Calculated properties

Compound, Space group, System, Functional, Result
SiPN3, Cc, compare: mixture, PBEsol against the same mixture, energy above the competing phase assemblage at the GGA-PBEsol level 11 meV/atom
SrBaSiO4, Pnma, -, DFT-r2SCAN, crystallographic density Dx 5.09 g cm⁻³; signed distance to the hull of all other phases (positive above) -13 meV/atom; atomization energy per atom 6.13 eV/atom
RuLa3, Pnma, -, DFT-PBE, net spin moment 0.00 μB per atom
botallackite (Cu2O3H3Cl), -, -, DFT-HSE06, calculated lowest direct bandgap 3.78 eV
CoZn2O3, Cmc2_1, -, DFT-HSE06, calculated electronic band gap 2.04 eV
IrCo2Mn2Sb, P-3m1, -, DFT-r2SCAN, maximum magnetic moment on an individual atom 3.58 μB; volume magnetization μ0M 1.42 T; abs(P(EF)) 100 %; energy gain of the FM state over the most stable alternative spin configuration 90.9 meV per magnetic atom
Tl5V2Cl9, F222, -, r2SCAN+rVV10, crystallographic density Dx 5.52 g cm⁻³; atomization energy per atom 3.48 eV/atom
Fe2CuNaO4, P2_1, -, DFT-r2SCAN, cell volume per atom 12.3 Å3/atom
Li2NaAs, P6_3/mmc, -, DFT-HSE06, calculated electronic band gap 1.54 eV
Fe2MnN3, Cmc2_1, -, DFT-r2SCAN, maximum magnetic moment on an individual atom 3.24 μB; volume magnetization μ0M 0.00 T; abs(P(EF)) 0.0 %
Fe2CsOCl5, P4/mmm, -, r2SCAN+U+rVV10, calculated electronic band gap 2.02 eV
Li2ZnSiSe4, Pc, -, HSEsol, calculated electronic band gap 3.72 eV